First-principles data

Within vdW-DF, MgCd2Sn2Se5 [R3m] (remark: doubtful: the gap is so narrow that the bands may be crossed or inverted) is found to have a calculated energy band gap of 0.1 eV.